DFT results

Task: estimate the SCAN+rVV10 result for TaReS3Te [P3m1, no. 156].
Answer: density of states within about 0.2 eV of the Fermi level 0.657 states/eV per atom

Q: What does PBEsol give for LiYSSe [R3m]?
A: The computed smallest direct gap is 2.654 eV.